Simulation summary

Q: What does PBEsol give for tetragonal LaIrGe2Si in I4mm?
A: The lowest optical phonon at the zone centre (negative if imaginary) is 101.5 cm⁻¹.